When the band of the rock of CH3 bonded to Al (mixed with the motion of the slab's own bonds; 2 modes per cell) at the reacting site after the step O-SiMe3* + AlMe2(OiPr) → O-AlMe(OiPr)* + SiMe4 (earlier: SiMe3(NMe2) binds at O-H and loses NMe2 as HNMe2) on α-cristobalite SiO2(101) slab bearing 4.9 single silanols (≡Si-OH) per square nanometer of surface (in-plane cell area of 1.6 nm²) is calculated with r2SCAN+rVV10 (remark: the product may have lower forms; less sure, as it couples to atoms that were held), the share of the named motion in the band is 28 %.